r²SCAN run on Y2Th2O7 (space group #166) finished: clamped-ion permittivity ε∞ computed with the r2SCAN functional = 4.37
r2SCAN+rVV10 run on CoMnSe2 (space group #160) finished: magnetization M = 0.0 μ_B/atom
r2SCAN+U run on CsMo2O3(PO4)2 (space group #14) finished: D_calc = 3.73 g/cm^3, ΔE vs. competing phases = -5 meV atom⁻¹
HSE run on Cs2K4BiP (space group #123) finished: computed band gap = 1.4 eV
r2SCAN+U run on AgCoF3 (space group #11) finished: magnetization M = 0.0 μ_B/atom
r²SCAN run on Zr5GeSb3 (space group #193) finished: magnetization M = 0.0 μ_B/atom
HSE run on NaLiP2O6 (space group #5) finished: ΔEf = -2.3 eV/atom
r²SCAN run on Li4GeO4 (space group Cmcm) finished: clamped-ion permittivity ε∞ computed with the r2SCAN functional = 2.80